We ran DFT-r2SCAN on C2SbZr3 [P63/mmc, No. 194] and found that its formation energy is -0.95 eV per atom.
We ran DFT-r2SCAN on NO5Ti4 [I212121, No. 24] and found that its formation energy is -2.88 eV per atom.
When Co3Ni4Pd intermetallic [R-3m, No. 166] is calculated with DFT-r2SCAN, the formation energy is 0.06 eV per atom.
We ran r²SCAN+rVV10 on Co2Al2S5 [Pm] and found that its formation energy is -0.91 eV per atom.
When SrRuSi (strontium ruthenium silicide) [P4/nmm, No. 129] is calculated with DFT-r2SCAN, the formation energy is -0.65 eV per atom.
When Sr3Cu2O4 (strontium copper oxide) [Cmcm, No. 63] is calculated with DFT-r2SCAN, the formation energy is -2.11 eV per atom.
We ran DFT-r2SCAN on F6GeTi [R-3, No. 148] and found that its formation energy is -3.10 eV per atom.
We ran DFT-r2SCAN on Gd2MoO5 [C2/m] and found that its formation energy is -3.16 eV per atom.
When triiron nitride (Fe3N) [C2221, No. 20] is calculated with DFT-r2SCAN, the formation energy is -0.02 eV per atom.
When Ca3LaGaSb4 [Cmc21] is calculated with DFT-r2SCAN, the formation energy is -1.04 eV per atom.
We ran r²SCAN+rVV10 on AlZr2Se6 [R-3m] and found that its formation energy is -1.29 eV per atom.
When BaSrGa2Se5 (barium strontium gallium selenide) [P-1, No. 2] is calculated with DFT-r2SCAN, the formation energy is -1.45 eV per atom.
We ran DFT-r2SCAN on Ho3Mn6Fe7B2 (holmium manganese iron boride) [P6/mmm, No. 191] and found that its formation energy is -0.07 eV per atom.
We ran DFT-r2SCAN on BLiO4Si [I-4, No. 82] and found that its formation energy is -2.70 eV per atom.
When GdAlO2 (gadolinium aluminum oxide) [Pmn21, No. 31] is calculated with DFT-r2SCAN, the formation energy is -3.00 eV per atom.
When Ti2GaSi [P21] is calculated with DFT-r2SCAN, the formation energy is -0.67 eV per atom.
We ran DFT-r2SCAN on HfGe (hafnium germanide) [Cmcm, No. 63] (ISPIN = 1) and found that its formation energy is -0.67 eV per atom.
We ran r²SCAN+rVV10 on HgSn8 [R-3m] and found that its formation energy is 0.06 eV per atom.
We ran DFT-r2SCAN on PdRu2O4 (palladium ruthenium oxide) [Pm, No. 6] and found that its formation energy is -0.88 eV per atom.
We ran DFT-r2SCAN on LuIrO4 (lutetium iridium oxide) [Cmc21, No. 36] and found that its formation energy is -1.95 eV per atom.
When ZrMnNi2Ga2 intermetallic [P-3m1, No. 164] is calculated with DFT-r2SCAN, the formation energy is -0.45 eV per atom.
We ran DFT-r2SCAN on ScW2N5 (scandium tungsten nitride) [C2/c, No. 15] and found that its formation energy is -0.84 eV per atom.
When Ta7Si (tantalum silicide) [Pm-3, No. 200] is calculated with DFT-r2SCAN, the formation energy is -0.16 eV per atom.
We ran r²SCAN+rVV10 on ClF3Tc [P21/c, No. 14] and found that its formation energy is -2.02 eV per atom.